Calculated properties

DFT-HSE06 predicts that germanium substituting for selenium (Ge(Se)) in ordered Mg₀.₂₅Zn₀.₇₅Se (space group #215) (ordered alloy) (remark: the host's gap may be too narrow) has a (+/0) CTL above the VBM of 0.87 eV, a donor ionization energy (+/0) of 1.77 eV, an acceptor ionization energy (0/-) of 1.54 eV and a (0/-) CTL below the CBM of 1.09 eV.